When MgPd3Al3 (R-3m, rhombohedral) is calculated with DFT (r2SCAN), the ρ × λ (worst axis) is 9.13 ×10⁻¹⁶ Ω m². We ran r2SCAN+rVV10 on Tl3La2BiTe6 (C2/m, monoclinic) and found that its ⟨V_Bader⟩(Tl) is 32.6 Å^3, its ⟨V_Bader⟩(La) is 23.9 Å^3, its ⟨V_Bader⟩(Bi) is 27.1 Å^3 and its ⟨V_Bader⟩(Te) is 44.4 Å^3. We ran r2SCAN+U on CsUCl5 (C2/c, monoclinic) and found that its largest local spin moment inside an integration sphere is 1.87 μ_B, its mean spin-splitting energy over the uppermost 1 eV of the occupied bands is 0.007 eV, its avg. spin splitting (CBM to CBM + 1 eV) is 0.008 eV and its energy of the most stable non-altermagnetic spin configuration with respect to the most stable altermagnetic one is 0.0 meV per magnetic atom. When Ag3CrBr2Cl6 (C2/m) is calculated with r2SCAN+U, the magnetic moment per atom is 0.00 μB/atom. We ran r2SCAN with spin–orbit coupling on YPTeSe3 (P-1) and found that its spin splitting ΔE_VB is 0.00 meV, its valence-band spin-splitting constant is 0.00 eV Å, its magnitude of the conduction-band spin splitting is 0.00 meV and its conduction-band spin-splitting coefficient α is 0.00 eV Å. We ran DFT (r2SCAN) on IrPdGe2 (Pmc21) and found that its D(E_F) is 0.16 per eV per atom. We ran r2SCAN+rVV10 on La3IrNSe (P2_1/m, monoclinic) and found that its D(E_F) is 0.47 per eV per atom. We ran r2SCAN+rVV10 on copper germanium telluride (Fdd2, orthorhombic) and found that its minimum copper–tellurium bond distance d_min is 2.53 angstrom and its minimum germanium–tellurium bond distance d_min is 2.60 angstrom. When MgTiIr2 (P4/mmm) is calculated with DFT (r2SCAN), the ΔH_f is -0.85 eV per atom. We ran DFT (r2SCAN) on Ir3Te4S2 (C2/m, monoclinic) and found that its wavelength of the dip in reflectivity is 720 nm and its reflectance at the dip is 43 %. We ran r2SCAN+rVV10 on Fr2KGdCl6 (Fm-3m, cubic) and found that its average Fr Bader charge is 0.90 e, its average K Bader charge is 0.84 e, its average Gd Bader charge is 2.09 e and its average Cl Bader charge is -0.79 e. We ran DFT (r2SCAN) on pyrite-type iron diselenide and found that its energy separation between the two highest valence bands is 0.00 eV. When Zr2Co3Ga (P63/mmc) is calculated with DFT (r2SCAN), the second-order elastic constant C11 is 295 GPa, the second-order elastic constant C12 is 89.9 GPa, the second-order elastic constant C13 is 86.7 GPa, the second-order elastic constant C33 is 202 GPa and the second-order elastic constant C44 is 51.1 GPa. When Mg6CrS8 (Fm-3m, cubic) is calculated with DFT (r2SCAN), the shear modulus is 25.4 GPa, the Young's modulus of elasticity is 68.0 GPa, the transverse contraction ratio is 0.34, the crystallographic density D_x is 2.75 g/cm³, the bulk modulus is 71.1 GPa and the Ranganathan–Ostoja-Starzewski anisotropy index is 1.7. When K3BrF2 (Immm, orthorhombic) is calculated with r2SCAN+rVV10, the hole effective mass along a is 0.68 m_e and the effective hole mass parallel to b is 7.9 m_e. We ran DFT (r2SCAN) on Heusler MgNi2In (Fm-3m) and found that its D(E_F) is 0.57 per eV per atom.